Computed values

[PBEsol] rhombohedral BaBiO3 [R-3], +1.5% biaxial strain in the (11-20) plane (remark: doubtful: the cells may differ in a second way, such as a distortion that only some of them made, so their differences needn't come from the stated change): energy relative to the unstrained cell = 0.363 meV/atom
[PET-OMat-S (machine-learned potential)] full-Heusler MnCo2Sn, +1.5% biaxial strain parallel to (001): energy relative to the unstrained cell = 3.916 meV/atom, mean in-plane stress, positive in tension = 3.095 GPa
[PET-OMAD-S (machine-learned potential)] cubic diamond (carbon), +2.4% biaxial strain parallel to (110): energy relative to the unstrained cell = 22.53 meV/atom, mean in-plane stress, positive in tension = 25.82 GPa
[SevenNet-0 (machine-learned potential)] LaSeO3F [P-1, no. 2], under uniaxial strain of -4.5% in the [001] direction, other dimensions fixed: energy relative to the unstrained cell = 18.36 meV/atom, uniaxial stress, positive in tension = -6.596 GPa
[PET-OMAD-S (machine-learned potential)] ordered In0.8Ga0.2P0.6Sb0.4 [R3m, no. 160], +1.6% biaxial strain parallel to (11-20): energy relative to the unstrained cell = 4.166 meV/atom, mean in-plane stress, positive in tension = 1.473 GPa
[LDA] Ag2HgGeTe4 [I-4, no. 82], +1.5% biaxial strain parallel to (001): energy relative to the unstrained cell = 1.665 meV/atom, mean in-plane stress, positive in tension = 0.606 GPa
[r2SCAN+rVV10] Se2S [C2, no. 5], +0.5% biaxial strain parallel to (010) (remark: doubtful: it relaxed to a cell whose proportions differ from the given one's by over 8%): energy relative to the unstrained cell = 0.249 meV/atom, mean in-plane stress, positive in tension = 0.304 GPa
[PBEsol] ordered Mg0.25Cd0.25Zn0.5S [I-42m, no. 121], uniaxial strain ε = +0.75% along [110]: energy relative to the unstrained cell = 0.262 meV/atom, uniaxial stress, positive in tension = 0.525 GPa
[PBEsol] beta-cristobalite SiO2 [I-42d], +1.6% biaxial strain in the (001) plane: energy relative to the unstrained cell = 0.817 meV/atom, mean in-plane stress, positive in tension = 0.634 GPa
[Stillinger-Weber (force field)] ordered Cd0.25Hg0.25Zn0.5Te [Cm, no. 8], uniaxial strain ε = -1% along [100]: energy relative to the unstrained cell = 0.533 meV/atom, uniaxial stress, positive in tension = -0.541 GPa
[MACE-MPA-0+D3(BJ) (machine-learned potential)] ScZrTaO6 (scandium zirconium tantalum oxide) [P42nm, no. 102], +2.4% biaxial strain parallel to (001): energy relative to the unstrained cell = 14.69 meV/atom, mean in-plane stress, positive in tension = 7.681 GPa
[r2SCAN+rVV10] B2 PdAl, +1.2% biaxial strain parallel to (001) (remark: doubtful: the k-mesh, or the interpolation on it, may be too coarse): energy relative to the unstrained cell = 0.797 meV/atom, mean in-plane stress, positive in tension = 1.178 GPa
[PBEsol] YScAlN3 [P3m1], +1.6% uniaxial strain along [1-100]: energy relative to the unstrained cell = 2.352 meV/atom, uniaxial stress, positive in tension = 4.233 GPa
[N12] ordered Ta0.5Nb0.5Bi [Pmm2, no. 25], +2% biaxial strain parallel to (010) (remark: doubtful): energy relative to the unstrained cell = 6.594 meV/atom
[r2SCAN] Mg3MoP4 (magnesium molybdenum phosphide) [Pmn21, no. 31], uniaxial strain ε = -1% along [100]: energy relative to the unstrained cell = 0.334 meV/atom, uniaxial stress, positive in tension = -0.445 GPa
[MACE-MPA-0 (machine-learned potential)] SnB2TiO6 [R-3, no. 148], +1.6% biaxial strain parallel to (11-20): energy relative to the unstrained cell = 3.555 meV/atom, mean in-plane stress, positive in tension = 3.050 GPa
[r2SCAN] Ba2SnPbO6 [C2/m], -1% uniaxial strain along [100]: energy relative to the unstrained cell = 0.940 meV/atom, uniaxial stress, positive in tension = -2.018 GPa
[Tersoff (force field)] ordered Si0.5Ge0.5 [Pmma, no. 51], (010)-plane biaxial strain: +4.5%, cell clamped out of plane: energy relative to the unstrained cell = 51.78 meV/atom, mean in-plane stress, positive in tension = 7.839 GPa
[rigid-ion Morse (force field)] MgSc2GeO6 [P-3m1, no. 164], (0001)-plane biaxial strain: +1.6%, cell clamped out of plane: energy relative to the unstrained cell = 8.286 meV/atom, mean in-plane stress, positive in tension = 6.481 GPa
[PET-OMAD-S (machine-learned potential)] Pt2CoAl3 intermetallic [P4/mmm, no. 123], uniaxial strain ε = -0.75% along [110]: energy relative to the unstrained cell = 0.429 meV/atom, uniaxial stress, positive in tension = -1.324 GPa
[PET-OMat-S (machine-learned potential)] Zr2Ir3Cd2 intermetallic [R-3m, no. 166], uniaxial strain ε = -2.4% along [1-100]: energy relative to the unstrained cell = 4.991 meV/atom, uniaxial stress, positive in tension = -3.504 GPa
[r2SCAN] chalcopyrite-type zinc silicon diphosphide, uniaxial strain ε = -2% along [110]: energy relative to the unstrained cell = 3.678 meV/atom, uniaxial stress, positive in tension = -3.147 GPa
[r2SCAN+D3(BJ)] Hf2PtSe3Te3 [Cm], -3% uniaxial strain along [010]: energy relative to the unstrained cell = 8.049 meV/atom, uniaxial stress, positive in tension = -3.232 GPa
[mBEEF] GaAl2P2As [I-4m2, no. 119], +3% biaxial strain parallel to (001): energy relative to the unstrained cell = 16.00 meV/atom, mean in-plane stress, positive in tension = 3.777 GPa